Task: estimate the HSE06 result for Pt(001) contact on GaN(0001) with N replaced by S at the interface (1.42 x 10^14 cm^-2) (remark: the reference site may not be converged; a lone dopant may differ; an idealized interface; the same calculation in r2SCAN failed its lab check on Si and Ge).
Answer: energy to transfer the dopant from the GaN interior to the interface -2.10 eV

Q: What does r2SCAN give for Sb_Si substitutional defect at the Si(111)-SiO2 interface, abrupt-interface model (0.65 x 10^14 cm^-2) (remark: a nearly equal site gives another shift; an idealized interface; this method failed its lab check)?
A: The interfacial segregation energy (Si bulk reference) is -0.07 eV.

Task: estimate the HSE06 result for Si→Sn substitution at the CoSi2(110)/Si(110) junction interface (1.59 x 10^14 cm^-2) (remark: the contact is strongly strained; an idealized interface; the same calculation in r2SCAN failed its lab check).
Answer: interfacial segregation energy (Si bulk reference) -0.20 eV, energy to transfer the dopant from the CoSi2 interior to the interface -1.06 eV and energy to move the dopant from the silicon interior to the CoSi2 interior 0.86 eV

Q: What does HSE06 give for TiSi(001)/Si(111), Cl interstitial at the interface (1.95 x 10^14 cm^-2) (remark: another sort of site lies lower; the contact is strongly strained; a lone dopant may differ; an idealized interface; the same calculation in r2SCAN failed its lab check)?
A: The interfacial segregation energy (Si bulk reference) is -0.95 eV, the energy to transfer the dopant from the TiSi interior to the interface is -2.00 eV and the energy to move the dopant from the silicon interior to the TiSi interior is 1.05 eV.

Q: What does r2SCAN give for Pd-for-Ti substitution at the TiSi/Si interface, TiSi(010) ∥ Si(110) (1.59 x 10^14 cm^-2) (remark: another sort of site lies lower; a nearly equal site gives another shift; the contact is strongly strained; an idealized interface; this method failed its lab check)?
A: The energy to transfer the dopant from the TiSi interior to the interface is -0.75 eV.

Q: What does HSE06 give for interstitial Cl at the Ge/Si0.25Ge0.75(001) interface (1.59 x 10^14 cm^-2) (remark: another sort of site lies lower; the alloy is an ordered stand-in)?
A: The energy to transfer the dopant from the Si0.25Ge0.75 interior to the interface is -0.03 eV, the interfacial segregation energy (Ge bulk reference) is -0.18 eV and the partition energy ΔE (in Ge − in Si0.25Ge0.75) is 0.15 eV.

Task: estimate the HSE06 result for Si→Bi substitution at the PtSi(110)/Si(111) junction interface (1.3 x 10^14 cm^-2) (remark: an idealized interface; the same calculation in r2SCAN failed its lab check).
Answer: interfacial segregation energy (Si bulk reference) -1.50 eV, energy to transfer the dopant from the PtSi interior to the interface -2.07 eV, energy to move the dopant from the silicon interior to the PtSi interior 0.56 eV and Schottky barrier height change for electrons relative to the clean interface -0.05 eV

Task: estimate the r2SCAN result for La dopant on the interfacial Co site of the CoSi2(001)/Si0.5Ge0.5(001) contact (0.81 x 10^14 cm^-2) (remark: another sort of site lies lower; the contact is strongly strained; an idealized interface; this method failed its lab check).
Answer: energy to transfer the dopant from the CoSi2 interior to the interface -1.34 eV

Q: What does HSE06 give for H_i at the Pt(311)/GaN(10-10) interface (2.02 x 10^14 cm^-2) (remark: the contact is strongly strained; the reference site may not be converged; a lone dopant may differ; an idealized interface; the same calculation in r2SCAN failed its lab check on Si and Ge)?
A: The energy to transfer the dopant from the GaN interior to the interface is -3.44 eV, the interfacial segregation energy (Pt bulk reference) is -1.65 eV and the partition energy ΔE (in Pt − in GaN) is -1.79 eV.

Task: estimate the r2SCAN result for Be in place of In at the interface of Au(001) on InP(001) (0.72×10¹⁴ per cm²) (remark: the reference site may not be converged; an idealized interface; this method failed its lab check on Si and Ge).
Answer: energy to transfer the dopant from the InP interior to the interface -0.44 eV

Q: What does r2SCAN give for Si→P substitution at the HfSi2(010)/Si(001) junction interface (1.69 x 10^14 cm^-2) (remark: the contact is strongly strained; an idealized interface; this method failed its lab check)?
A: The interfacial segregation energy (Si bulk reference) is -0.71 eV, the energy to transfer the dopant from the HfSi2 interior to the interface is -0.13 eV and the energy to move the dopant from the silicon interior to the HfSi2 interior is -0.58 eV.

Q: What does r2SCAN give for H interstitial at the A-type NiSi2(111)/Si(111) interface (1.95 x 10^14 cm^-2) (remark: another sort of site lies lower; an idealized interface; this method failed its lab check)?
A: The interfacial segregation energy (Si bulk reference) is -1.35 eV, the energy to transfer the dopant from the NiSi2 interior to the interface is -1.45 eV, the energy to move the dopant from the silicon interior to the NiSi2 interior is 0.11 eV and the Schottky barrier height change for electrons relative to the clean interface is -0.09 eV.